Q: What does r2SCAN+rVV10 give for Ba$_3$Na$_3$SbAs$_2$ (space group P$\bar{6}$2m, #189)?
A: The electron effective mass is 0.40 mₑ.

Task: estimate the r2SCAN+rVV10 result for C15H12BrFN2O4 (space group P1).
Answer: electron effective mass 8.50 mₑ

Task: estimate the r²SCAN result for SmNd$_2$Rb$_3$O$_6$ (space group C2/m, #12).
Answer: electron effective mass 0.62 mₑ

Q: What does r2SCAN+rVV10 give for CsBr$_2$ (space group I4/mmm, #139)?
A: The electron effective mass is 1.50 mₑ.

Q: What does r²SCAN give for Zn$_2$BiLi$_3$O$_6$ (space group C2/m, #12)?
A: The electron effective mass is 0.51 mₑ.

Q: What does r2SCAN+rVV10 give for YCs$_3$Sb$_2$ (space group Ibam, #72)?
A: The electron effective mass is 0.56 mₑ.

Q: What does r²SCAN give for NbPaO$_5$ (space group P222$_1$, #17)?
A: The electron effective mass is 1.20 mₑ.

Q: What does r²SCAN give for NbTiLa$_2$N$_5$ (space group Cmc2$_1$, #36)?
A: The electron effective mass is 0.55 mₑ.

Q: What does r2SCAN+rVV10 give for C$_6$H$_4$BrNO$_2$Pb (space group C2/c, #15)?
A: The electron effective mass is 10.00 mₑ.

Task: estimate the r²SCAN result for Pm2Hf2O7 (space group Fd-3m).
Answer: electron effective mass 0.70 mₑ

Task: estimate the r2SCAN+U result for MnMgLa$_2$O$_6$ (space group R$\bar{3}$, #148).
Answer: electron effective mass 2.10 mₑ

Q: What does r²SCAN give for CsAsF$_4$ (cesium tetrafluoroarsenite) (space group P2$_1$, #4)?
A: The electron effective mass is 1.70 mₑ.

Q: What does r2SCAN+rVV10 give for FrHBr2 (space group C2/c)?
A: The electron effective mass is 0.39 mₑ.

Task: estimate the r2SCAN+rVV10 result for Tl2TeI6 (space group P21/c).
Answer: electron effective mass 0.90 mₑ

Task: estimate the r²SCAN result for NbRb$_2$F$_6$ (space group P$\bar{3}$m1, #164).
Answer: electron effective mass 36.00 mₑ

Q: What does r2SCAN+rVV10 give for InBa$_2$AsO (space group P2$_1$/m, #11)?
A: The electron effective mass is 0.36 mₑ.